Calculations on MgZr3N (Pm-3m) with r2SCAN yield a bulk modulus of 133 GPa.